DFT results

r2SCAN+rVV10 run on vitreous GeS₂, one NH3 molecule, TS geometry at one supercell's bottleneck, centred 2.23 Å from the nearest atom of the empty host, with a closest N–Ge contact of 2.23 Å (remark: a learned potential made the glass; a lower path may be missing) finished: 7th highest harmonic frequency of the guest (host atoms fixed) = 640 1/cm, 8th highest harmonic frequency of the guest (host atoms fixed) = 590 1/cm, 9th highest harmonic frequency of the guest (host atoms fixed) = 300 1/cm, 10th highest harmonic frequency of the guest (host atoms fixed) = 180 1/cm, 11th highest harmonic frequency of the guest (host atoms fixed) = 160 1/cm